With PBEsol, we obtain for a 2-atom Zn cluster on graphene (lowest form found, unreacted with the surface) (remark: the same calculation in r2SCAN+rVV10 missed its lab check) an energy released per atom when isolated adatoms aggregate into the cluster (positive if exothermic) of 0.06 eV, an energy required to detach a single atom from the cluster onto the bare surface as an isolated adatom of 0.13 eV, an E/atom above the bulk metal of 1.47 eV and a per-atom atomization energy of the supported cluster, to free atoms and the bare surface of 0.11 eV.
With r2SCAN, we obtain for an O atom (bonded to 2 In and 2 Zn; 2.43 Å from the defect) at interstitial H (charge -1; as H on metal; nearest metals Zn at 1.6 Å, In at 1.8 Å, Zn at 2.4 Å, Zn at 2.9 Å and Zn at 3.1 Å) in amorphous In-Zn oxide (In:Zn = 1:2) (remark: such values missed their lab check; a learned potential made the glass; usually not the lowest form at this charge) a C_Q (e²qQ/h) of ¹⁷O of -2.55 MHz and an electric field gradient asymmetry parameter of 0.43.
Calculations on palladium at the titanium position in tetragonal SrTiO$_{3}$ [I4/mcm, no. 140] (charge -1, spin 1/2, about C1 symmetry, nucleus: Ti with 6 O at 1.80 to 2.06 Å, 3.91 Å from the atom with the most spin) with r²SCAN on HSE06 geometries (remark: hardly checked against measurements for such a metal; some of the distortion may be the host's own; in a test radical the isotropic part was over 25% off the all-electron value) yield a ⁴⁷Ti isotropic hyperfine coupling constant of -11.9 MHz and an A$_{dip}$(⁴⁷Ti) (A∥ = A$_{iso}$ + 2A_dip) of -1.69 MHz.
Calculations on the aqueous reaction with reactants SiH(CH$_{3}$)$_{3}$ and H$_{2}$O$_{2}$ and products Si(OH)(CH$_{3}$)$_{3}$ and H$_{2}$O (1 M in pure H2O, no dissociation, no explicit solvent waters) with ωB97M-V/C-PCM//B3LYP-D4 (remark: checked against only a few measurements) yield a G(products) − G(reactants) at 25 °C of -432.6 kJ mol⁻¹.
With rev-vdW-DF2, we obtain for a bilayer of GaSe-type GaInS2 (S-In-Ga-S from the bottom) on HfSe2 in AbC AccA stacking (stacking listed bottom to top, anions in uppercase, layers strained to a common in-plane lattice constant) (remark: not checked against measurements; sensitive to the choice of valence shells) a vertical distance between the nearest atomic planes of adjacent layers of 3.026 Å.
Calculations on interstitial H in amorphous In-Mg-Zn oxide (In:Mg:Zn = 3:1:2) (charge -1, as a hydroxyl whose O is bonded to Zn at 2.01 Å, In at 2.10 Å, with the next O 1.61 Å from H) with r2SCAN (remark: a learned potential made the glass; this method's wavenumbers just missed their lab check) yield a harmonic ν(O-H) of 3015 cm-1, an interatomic distance of the O–H bond of 0.999 Å and a Bader charge on H of 0.63 e.
With rev-vdW-DF2, we obtain for a bilayer of WSiGeN4 (N-Ge-N-W-N-Si-N from the bottom) on WSiGeN4 (N-Si-N-W-N-Ge-N from the bottom) in AbBcBbA AcCbCcA stacking (sites lettered from the bottom, anions in capitals) (remark: not checked against measurements) a ΔE vs. AbBcBbA BaAcAaB stacking of 71.11 meV per unit cell and a vertical distance between the nearest atomic planes of adjacent layers of 3.400 Å.
With optB86b-vdW on r²SCAN geometries, we obtain for aluminum at the silicon position in NiSi$_{2}$ [Fm$\bar{3}$m, no. 225] (remark: not checked against measurements) an Al impurity formation energy, referenced to bulk Al and bulk Si of -0.79 eV.
With r2SCAN, we obtain for V_Ga at the Sb core of the 90° Shockley partial dislocation in GaSb [F$\bar{4}$3m, no. 216] (Burgers vector 1/6⟨112⟩, line along ⟨110⟩, glide plane (111), core structure: glide set, with the double-period reconstruction, one defect per 17.3 Å of line) (remark: this method missed its lab check in Si; includes the potential of a charged line, which depends on the cell) a defect–dislocation interaction energy, attraction counted as positive, Fermi energy 0.07 eV above the valence band edge of 1.25 eV and a defect–dislocation interaction energy, attraction counted as positive, Fermi energy 0.35 eV above the valence band edge of 1.54 eV.
With detailed balance with unit sticking on optB88-vdW//rev-vdW-DF2, we obtain for cyclo[CH(SiH3)CHCHCHCH] adsorbed on Si-terminated ZrSi2(021) (axes c < a < b) (remark: the same calculation in rev-vdW-DF2 missed its lab check on binding energies) a log10(k$_{d}$/s⁻¹) for desorption at 200 °C of 4.3, a log10(k$_{d}$/s⁻¹) for desorption at 300 °C of 6.7 and a log10(k$_{d}$/s⁻¹) for desorption at 400 °C of 8.3.
Calculations on interstitial Pt in amorphous ZrB$_{2}$ (inserted into the largest voids, then relaxed, average over sites) with RPBE on r²SCAN geometries (remark: the same calculation in r2SCAN missed its lab check; a learned potential made the glass; single hops understate the barrier to diffusion) yield a lowest hopping barrier (single jump) of 2.13 eV and a solution energy at the transition state of the lowest-barrier hop (bulk Pt reference) of 1.34 eV.
Calculations on gaseous TaCl4(NEt2) (name: tetrachloro(diethylamido)tantalum) with G0W0@ωB97X-D3(BJ)//ωB97X-D3(BJ) (remark: not checked against measurements) yield an electron binding energy of occupied level 19, numbered downward from the highest with degenerate levels taken together of 23.7 eV, an electron binding energy of occupied level 20, numbered downward from the highest with degenerate levels taken together of 24.2 eV, an electron binding energy of occupied level 21, numbered downward from the highest with degenerate levels taken together of 24.3 eV, an electron binding energy of occupied level 22, numbered downward from the highest with degenerate levels taken together of 24.9 eV, an electron binding energy of occupied level 23, numbered downward from the highest with degenerate levels taken together of 25.0 eV and an electron binding energy of occupied level 24, numbered downward from the highest with degenerate levels taken together of 28.6 eV.
Calculations on a surface Ru atom (bonded to H and 9 Ru; 1.2 Å below the adsorbate-free surface's top heavy atom; one of 3 alike) beside intact adsorbed Hf(NEt2)4 on O(2×2)/Ru(0001) surface with hcp-site O at 1/4 ML coverage (adsorbed at an areal density of 0.57/nm²) with RPBE ΔSCF on r²SCAN+rVV10 geometries (remark: its lab check passed, but had no case like this) yield a Ru 3d5/2 core-level binding energy relative to E$_{F}$ (calibrated against one experimental peak) of 279.60 eV and a XPS chemical shift of Ru 3d5/2 from the substrate component of -0.40 eV.
With r2SCAN, we obtain for Cu_Ni at the Σ5(210)[001] STGB in NiAl (CsCl structure) (boundary loaded with 1.36 solute atoms per nm²) (remark: not checked against measurements) a minimum E$_{seg}$ with respect to an equivalent bulk NiAl site (negative if bound) of -0.31 eV.
With r²SCAN+rVV10, we obtain for the band of the Al-N stretch of N bonded to Al, two C and Hf (mixed with the motion of the slab's own bonds; one mode per cell) at the reacting site after the step Hf(NMe2)4 → Hf(NMe2)3* + NMe2* on bare Al(111) (1.1 nm² cell) (remark: not checked against measurements; the product may have lower forms) a surface-normal component of the infrared intensity per cell of 1.0 km/mol.
Calculations on the reaction Si-C + H2 → Si-H + H-C of one molecule with one Si-C bond in hydrogenated amorphous silicon carbonitride (a-SiCN:H, 21 at.% H, Si46N32C26H28 cell) (at one 1.9 Å bond picked as typical, with the attacked Si bonded to 3 N and 1 C, and the leaving C to 1 H and 3 Si at angles of 87°, 123° and 136° to the bond) with transition-state theory on r²SCAN+rVV10 (remark: not checked against measurements; the glass is a bond-switching model; other bonds change too; no tunnelling or back reaction) yield a log10 of the attempt frequency in s⁻¹ at 25 °C, including the zero-point energy factor of 11.8, a log10 of the attempt frequency in s⁻¹ at 400 °C, including the zero-point energy factor of 11.7 and a log10 of the attempt frequency in s⁻¹ at 900 °C, including the zero-point energy factor of 11.5.
Calculations on the aqueous conversion of [Hg(C2H3O2)(OH)(H2O)2] (distorted seesaw, singlet, ligand bound by 1 carboxyl O) to [Hg(C2H3O2)(OH)] (linear, singlet, ligand bound by 1 carboxyl O) (balanced by liquid water; ligand, in any protonation state: acetate) with PBE0-D3(BJ)/SMD//B3LYP-D4 with no outer waters (remark: not checked against measurements) yield a standard Gibbs energy change at 25 °C of -19.0 kJ mol⁻¹.
With HSE06, we obtain for nitrogen vacancy near the HfO$_{2}$/GaN(0001) interface (0.9 Å deep in GaN from interface 2, the N-polar (000$\bar{1}$) face of GaN in contact with HfO$_{2}$, coordinated by 3 Ga and 1 Hf) (remark: one site in one model; one charge is only metastable; this method missed its lab check; includes rebonding) a ΔQ (-1/-3) of 13.9 amu^½ Å.
Calculations on Sb on Ga's site in CuAu-I ordered InGaAs2 [P-4m2] (net spin 0 μB at charge +2 and 1 μB at charge +1) with HSE06 (remark: such energies were too low in their lab check) yield a vertical optical ionization energy, electron to the conduction band, initial charge state +1 of 0.30 eV and an E$_{em}$ for hole capture at q = +1 (vertical, if radiative) of 0.33 eV.
Calculations on an O atom (bonded to 1 Si at 1.61 Å, 1 Hf at 2.17 Å and 1 Zr at 2.35 Å; 4.1 Å from the defect's centre; 0.1 Å into the amorphous SiO2 from the interface) at an O vacancy (charge +2; 3.0 Å into the orthorhombic Hf0.5Zr0.5O2 from the interface) in a stack of layer of (100)-oriented o-Hf$_{0.5}$Zr$_{0.5}$O$_{2}$ with an amorphous SiO$_{2}$ underlayer with HSE06 (remark: one small model of the interface; the alloy is an ordered stand-in) yield a q_O (IAO, ground state) of -0.87 e.
Calculations on the reaction of W(C$_{6}$H$_{6}$)$_{2}$(g) with 3 NH$_{3}$(g) to give W(s), 9/2 C$_{2}$H$_{4}$(g) and 3 HCN(g) with ωB97M(2) with measured sublimation enthalpies (remark: the same calculation in ωB97M-V missed its lab check) yield a reaction enthalpy ΔH at T = 298 K of 4.72 eV.
Calculations on a Cl atom (bonded to Si, and to Si of the surface) of intact adsorbed SiMe3Cl on bare Si0.5Ge0.5(100), with buckled dimers (p(2×2)) (coverage 0.82 per nm²) with r²SCAN+rVV10 (remark: one random arrangement of the alloy; at best metastable, as a reacted form is lower) yield a Cl–Si bond length of 2.16 Å, a r(Cl_ads–Si_surf) of 2.48 Å and a z − z(top heavy atom of the adsorbate-free surface) of 1.4 Å.
With rev-vdW-DF2, we obtain for the surface reaction Al(CH$_{3}$)$_{2}$(ads) + RhCl(CO)$_{2}$(ads) → Al(CH$_{3}$)$_{2}$Cl(ads) + Rh(CO)$_{2}$(ads) on Rh(211) (remark: this method missed its lab check; further bonds break past the saddle) an activation barrier from reactants adsorbed at infinite separation of 0.20 eV.
With PBEsol, we obtain for the band of the O-H stretch of OH bonded to Hf (one mode per cell) at the reacting site after the step O-HfI3* + H2O → O-HfI2(OH)* + HI (earlier: HfI4 binds at O-H and loses I as HI) on OH-terminated α-cristobalite SiO$_{2}$(101) with 4.9 single Si-OH groups per nm² (1.6 nm² surface cell) (remark: not checked against measurements; the product may have lower forms; rough, from few k-points) an integrated IR absorption intensity per cell, summed over both in-plane polarisations of 71 km/mol.